| Crystal | Space group | Theory | Remark | net magnetization [μB/atom] | measured |
|---|---|---|---|---|---|
| calcium magnesium nitride (CaMg2N2) | P-3m1 | DFT (r2SCAN) | - | 0.00 | - |
| AuSiNS | P21 | r²SCAN+rVV10 | - | 0.00 | - |
| cupric pyrophosphate (Cu2P2O7) | P21/m | r²SCAN+rVV10 | - | 0.00 | - |
| CuMnRhO4 | Imma | r²SCAN+rVV10 | - | 0.43 | CuMnRhO4 (spinel, Fd-3m): saturation moment per atom 0.336 μB (4.2 K) |
| Ni3SnO5 | P3 | r²SCAN+U+rVV10 | - | 0.00 | - |
| praseodymium cobalt oxide (PrCoO3) | Pnma | r²SCAN+U | 4f moments left out | 0.40 | - |
| CoRhBi3 | Cmmm | r²SCAN+rVV10 | - | 0.02 | - |
| LiGa4GeSb3 | P-43m | r²SCAN+D4 | - | 0.00 | - |
| MoCrB4 | R-3m | DFT (r2SCAN) | - | 0.00 | - |
| ZrNiCu2 | Pm | DFT (r2SCAN) | - | 0.00 | - |
| BaNb2Co2As4 | Imma | r²SCAN+rVV10 | - | 0.00 | - |
| AgSiTe2 | P-1 | r²SCAN+rVV10 | - | 0.00 | - |
| Ra2SiO4 | Pnma | DFT (r2SCAN) | - | 0.00 | - |
| Mn2Zn3Sb4 | P21 | r²SCAN+rVV10 | the magnetic order is undecided | 0.83 | - |
| NiTiSiO5 | C2/m | r²SCAN+U | - | 0.00 | - |
| Li2YMn2Zr2N6H | Cm | DFT (r2SCAN) | - | 0.00 | - |
| TcMn2Os | P4/mmm | DFT (r2SCAN) | - | 1.30 | - |
| BaPbSn | P63mc | r²SCAN+rVV10 | - | 0.00 | - |
| Ru2Ag3As5 | I4/mmm | r²SCAN+rVV10 | - | 0.00 | - |
| BaCdAlF7 | Cmce | DFT (r2SCAN) | - | 0.00 | - |
| Cr2RuSb6 | I4/mcm | r²SCAN+rVV10 | the magnetic order is undecided | 0.80 | - |
| Al2WO5 | P21/c | hybrid DFT (HSE06) | - | 0.00 | - |
| NbCu2 | P6/mmm | DFT (r2SCAN) | - | 0.00 | - |
| Li2IrTeSe5 | P21/m | DFT (r2SCAN) | - | 0.00 | - |
| LaGa3O3 | P-3m1 | DFT (r2SCAN) | - | 0.00 | - |
| Sr4CaSi2 | C2/c | DFT (r2SCAN) | - | 0.00 | - |
| AgGaTeI2 | Cm | r²SCAN+rVV10 | - | 0.00 | - |
| Na2OsF7 | P63mc | DFT (r2SCAN) | - | 0.00 | - |
| Cs3ReF8 | I4/mmm | DFT (r2SCAN) | the magnetic order is undecided | 0.17 | - |
| Pt3S2 | Pmmm | r²SCAN+rVV10 | - | 0.00 | - |
| MnNiSi2 | P21 | DFT (r2SCAN) | - | 0.00 | - |
| Mn4CoGe | P42/mmc | DFT (r2SCAN) | - | 0.00 | - |